Computed values

Formula & Case & Theory & Result \\
\hline
an isolated pair of neutral Y and Os atoms & lowest electronic state found & scalar-relativistic r2SCAN & energy of the second-lowest electron configuration found relative to the lowest at r = 1.8 Å 0.60 eV; energy of the second-lowest electron configuration found relative to the lowest at r = 2 Å 0.68 eV \\
free pair of neutral gallium and barium atoms & lowest-energy electronic solution found & scalar-relativistic r2SCAN & energy of the second-lowest electron configuration found relative to the lowest at r = 2 Å 0.43 eV; energy of the second-lowest electron configuration found relative to the lowest at r = 2.2 Å 0.07 eV; energy of the second-lowest electron configuration found relative to the lowest at r = 2.4 Å 0.37 eV; energy of the second-lowest electron configuration found relative to the lowest at r = 2.6 Å 0.73 eV \\
an isolated pair of neutral H and Al atoms & lowest electronic state found & scalar-relativistic r2SCAN & energy of the second-lowest electron configuration found relative to the lowest at r = 0.05 Å 0.28 eV; energy of the second-lowest electron configuration found relative to the lowest at r = 0.07 Å 0.46 eV; energy of the second-lowest electron configuration found relative to the lowest at r = 0.1 Å 0.67 eV; energy of the second-lowest electron configuration found relative to the lowest at r = 0.125 Å 0.77 eV; energy of the second-lowest electron configuration found relative to the lowest at r = 0.15 Å 0.81 eV; energy of the second-lowest electron configuration found relative to the lowest at r = 0.2 Å 0.77 eV \\
free pair of neutral cesium and iridium atoms & lowest-energy electronic solution found & scalar-relativistic r2SCAN & energy of the second-lowest electron configuration found relative to the lowest at r = 0.45 Å 0.67 eV; energy of the second-lowest electron configuration found relative to the lowest at r = 0.5 Å 0.03 eV; energy of the second-lowest electron configuration found relative to the lowest at r = 0.6 Å 0.94 eV; energy of the second-lowest electron configuration found relative to the lowest at r = 0.7 Å 0.93 eV; energy of the second-lowest electron configuration found relative to the lowest at r = 0.8 Å 0.01 eV; energy of the second-lowest electron configuration found relative to the lowest at r = 0.9 Å 0.67 eV \\
free pair of neutral beryllium and argon atoms & lowest-energy electronic solution found & scalar-relativistic r2SCAN & energy of the second-lowest electron configuration found relative to the lowest at r = 0.07 Å 0.02 eV; energy of the second-lowest electron configuration found relative to the lowest at r = 0.1 Å 0.67 eV; energy of the second-lowest electron configuration found relative to the lowest at r = 0.125 Å 0.59 eV; energy of the second-lowest electron configuration found relative to the lowest at r = 0.2 Å 0.73 eV; energy of the second-lowest electron configuration found relative to the lowest at r = 0.25 Å 0.05 eV; energy of the second-lowest electron configuration found relative to the lowest at r = 0.3 Å 0.56 eV \\
free pair of neutral iron and tantalum atoms & lowest-energy electronic solution found & scalar-relativistic r2SCAN & energy of the second-lowest electron configuration found relative to the lowest at r = 0.9 Å 0.62 eV; energy of the second-lowest electron configuration found relative to the lowest at r = 1 Å 0.50 eV; energy of the second-lowest electron configuration found relative to the lowest at r = 1.1 Å 0.33 eV; energy of the second-lowest electron configuration found relative to the lowest at r = 1.2 Å 0.11 eV; energy of the second-lowest electron configuration found relative to the lowest at r = 1.3 Å 0.13 eV; energy of the second-lowest electron configuration found relative to the lowest at r = 1.4 Å 0.36 eV \\
an isolated pair of neutral Ge and Sn atoms & lowest electronic state found & scalar-relativistic r2SCAN & energy of the second-lowest electron configuration found relative to the lowest at r = 0.4 Å 0.83 eV; energy of the second-lowest electron configuration found relative to the lowest at r = 0.45 Å 0.32 eV; energy of the second-lowest electron configuration found relative to the lowest at r = 0.5 Å 0.49 eV; energy of the second-lowest electron configuration found relative to the lowest at r = 0.6 Å 0.20 eV; energy of the second-lowest electron configuration found relative to the lowest at r = 1.8 Å 0.52 eV; energy of the second-lowest electron configuration found relative to the lowest at r = 2 Å 0.24 eV \\
free pair of neutral carbon and niobium atoms & lowest-energy electronic solution found & scalar-relativistic r2SCAN & energy of the second-lowest electron configuration found relative to the lowest at r = 0.25 Å 0.29 eV; energy of the second-lowest electron configuration found relative to the lowest at r = 0.3 Å 0.26 eV; energy of the second-lowest electron configuration found relative to the lowest at r = 0.35 Å 0.35 eV; energy of the second-lowest electron configuration found relative to the lowest at r = 0.4 Å 0.22 eV; energy of the second-lowest electron configuration found relative to the lowest at r = 0.45 Å 0.15 eV; energy of the second-lowest electron configuration found relative to the lowest at r = 0.5 Å 0.17 eV \\
an isolated pair of neutral Ni and As atoms & lowest electronic state found & scalar-relativistic r2SCAN & energy of the second-lowest electron configuration found relative to the lowest at r = 0.3 Å 0.75 eV; energy of the second-lowest electron configuration found relative to the lowest at r = 0.35 Å 0.89 eV; energy of the second-lowest electron configuration found relative to the lowest at r = 0.4 Å 0.14 eV; energy of the second-lowest electron configuration found relative to the lowest at r = 0.45 Å 0.04 eV; energy of the second-lowest electron configuration found relative to the lowest at r = 0.9 Å 0.78 eV; energy of the second-lowest electron configuration found relative to the lowest at r = 1 Å 0.43 eV \\
an isolated pair of neutral Cl and Ar atoms & lowest electronic state found & scalar-relativistic r2SCAN & energy of the second-lowest electron configuration found relative to the lowest at r = 0.15 Å 0.96 eV; energy of the second-lowest electron configuration found relative to the lowest at r = 0.2 Å 0.81 eV; energy of the second-lowest electron configuration found relative to the lowest at r = 0.25 Å 0.29 eV; energy of the second-lowest electron configuration found relative to the lowest at r = 0.3 Å 0.15 eV; energy of the second-lowest electron configuration found relative to the lowest at r = 0.35 Å 0.52 eV; energy of the second-lowest electron configuration found relative to the lowest at r = 0.4 Å 0.11 eV \\
an isolated pair of neutral S and Pd atoms & lowest electronic state found & scalar-relativistic r2SCAN & energy of the second-lowest electron configuration found relative to the lowest at r = 2 Å 0.54 eV \\
an isolated pair of neutral Ge and Au atoms & lowest electronic state found & scalar-relativistic r2SCAN & energy of the second-lowest electron configuration found relative to the lowest at r = 1.4 Å 0.98 eV \\
an isolated pair of neutral Ti and Tl atoms & lowest electronic state found & scalar-relativistic r2SCAN & energy of the second-lowest electron configuration found relative to the lowest at r = 1.3 Å 0.58 eV; energy of the second-lowest electron configuration found relative to the lowest at r = 1.4 Å 0.62 eV; energy of the second-lowest electron configuration found relative to the lowest at r = 1.5 Å 0.33 eV; energy of the second-lowest electron configuration found relative to the lowest at r = 1.6 Å 0.02 eV; energy of the second-lowest electron configuration found relative to the lowest at r = 1.8 Å 0.07 eV; energy of the second-lowest electron configuration found relative to the lowest at r = 2 Å 0.33 eV \\
free pair of neutral chlorine and zirconium atoms & lowest-energy electronic solution found & scalar-relativistic r2SCAN & energy of the second-lowest electron configuration found relative to the lowest at r = 0.25 Å 0.06 eV; energy of the second-lowest electron configuration found relative to the lowest at r = 0.3 Å 0.08 eV; energy of the second-lowest electron configuration found relative to the lowest at r = 0.35 Å 0.01 eV; energy of the second-lowest electron configuration found relative to the lowest at r = 0.6 Å 0.78 eV; energy of the second-lowest electron configuration found relative to the lowest at r = 0.7 Å 0.15 eV; energy of the second-lowest electron configuration found relative to the lowest at r = 0.8 Å 0.54 eV \\
free pair of neutral tungsten and osmium atoms & lowest-energy electronic solution found & scalar-relativistic r2SCAN & energy of the second-lowest electron configuration found relative to the lowest at r = 1.1 Å 0.26 eV; energy of the second-lowest electron configuration found relative to the lowest at r = 1.2 Å 0.13 eV; energy of the second-lowest electron configuration found relative to the lowest at r = 1.3 Å 0.10 eV; energy of the second-lowest electron configuration found relative to the lowest at r = 1.4 Å 0.31 eV; energy of the second-lowest electron configuration found relative to the lowest at r = 1.5 Å 0.32 eV; energy of the second-lowest electron configuration found relative to the lowest at r = 1.6 Å 0.33 eV \\
an isolated pair of neutral Ga and Sb atoms & lowest electronic state found & scalar-relativistic r2SCAN & energy of the second-lowest electron configuration found relative to the lowest at r = 2 Å 0.06 eV; energy of the second-lowest electron configuration found relative to the lowest at r = 2.2 Å 0.50 eV; energy of the second-lowest electron configuration found relative to the lowest at r = 2.4 Å 0.34 eV \\
an isolated pair of neutral Zn and Bi atoms & lowest electronic state found & scalar-relativistic r2SCAN & energy of the second-lowest electron configuration found relative to the lowest at r = 1.2 Å 0.19 eV; energy of the second-lowest electron configuration found relative to the lowest at r = 1.3 Å 0.71 eV; energy of the second-lowest electron configuration found relative to the lowest at r = 2 Å 0.73 eV; energy of the second-lowest electron configuration found relative to the lowest at r = 2.2 Å 0.25 eV; energy of the second-lowest electron configuration found relative to the lowest at r = 2.4 Å 0.15 eV; energy of the second-lowest electron configuration found relative to the lowest at r = 2.6 Å 0.49 eV \\
free pair of neutral boron and nickel atoms & lowest-energy electronic solution found & scalar-relativistic r2SCAN & energy of the second-lowest electron configuration found relative to the lowest at r = 0.35 Å 0.22 eV; energy of the second-lowest electron configuration found relative to the lowest at r = 0.4 Å 0.33 eV; energy of the second-lowest electron configuration found relative to the lowest at r = 0.45 Å 0.41 eV; energy of the second-lowest electron configuration found relative to the lowest at r = 0.5 Å 0.45 eV; energy of the second-lowest electron configuration found relative to the lowest at r = 0.6 Å 0.41 eV; energy of the second-lowest electron configuration found relative to the lowest at r = 0.7 Å 0.43 eV \\
an isolated pair of neutral Xe and Hf atoms & lowest electronic state found & scalar-relativistic r2SCAN & energy of the second-lowest electron configuration found relative to the lowest at r = 0.45 Å 0.86 eV; energy of the second-lowest electron configuration found relative to the lowest at r = 0.5 Å 0.49 eV; energy of the second-lowest electron configuration found relative to the lowest at r = 0.6 Å 0.76 eV; energy of the second-lowest electron configuration found relative to the lowest at r = 1.2 Å 0.79 eV; energy of the second-lowest electron configuration found relative to the lowest at r = 1.3 Å 0.38 eV; energy of the second-lowest electron configuration found relative to the lowest at r = 1.4 Å 0.02 eV \\
an isolated pair of neutral Cu and Ge atoms & lowest electronic state found & scalar-relativistic r2SCAN & energy of the second-lowest electron configuration found relative to the lowest at r = 0.25 Å 0.93 eV; energy of the second-lowest electron configuration found relative to the lowest at r = 0.3 Å 0.94 eV; energy of the second-lowest electron configuration found relative to the lowest at r = 0.35 Å 0.92 eV; energy of the second-lowest electron configuration found relative to the lowest at r = 0.4 Å 0.20 eV; energy of the second-lowest electron configuration found relative to the lowest at r = 0.45 Å 0.28 eV; energy of the second-lowest electron configuration found relative to the lowest at r = 0.8 Å 0.93 eV \\
free pair of neutral lithium and bromine atoms & lowest-energy electronic solution found & scalar-relativistic r2SCAN & energy of the second-lowest electron configuration found relative to the lowest at r = 0.1 Å 0.16 eV; energy of the second-lowest electron configuration found relative to the lowest at r = 0.125 Å 0.04 eV; energy of the second-lowest electron configuration found relative to the lowest at r = 0.15 Å 0.28 eV; energy of the second-lowest electron configuration found relative to the lowest at r = 0.2 Å 0.51 eV; energy of the second-lowest electron configuration found relative to the lowest at r = 0.25 Å 0.54 eV; energy of the second-lowest electron configuration found relative to the lowest at r = 0.3 Å 0.59 eV \\
free pair of neutral aluminum and strontium atoms & lowest-energy electronic solution found & scalar-relativistic r2SCAN & energy of the second-lowest electron configuration found relative to the lowest at r = 1.2 Å 0.19 eV; energy of the second-lowest electron configuration found relative to the lowest at r = 1.3 Å 0.53 eV; energy of the second-lowest electron configuration found relative to the lowest at r = 1.4 Å 0.56 eV; energy of the second-lowest electron configuration found relative to the lowest at r = 1.5 Å 0.49 eV; energy of the second-lowest electron configuration found relative to the lowest at r = 1.6 Å 0.38 eV; energy of the second-lowest electron configuration found relative to the lowest at r = 1.8 Å 0.08 eV \\
an isolated pair of neutral Na and Kr atoms & lowest electronic state found & scalar-relativistic r2SCAN & energy of the second-lowest electron configuration found relative to the lowest at r = 0.9 Å 0.95 eV \\
free pair of neutral lithium and antimony atoms & lowest-energy electronic solution found & scalar-relativistic r2SCAN & energy of the second-lowest electron configuration found relative to the lowest at r = 2.2 Å 0.42 eV \\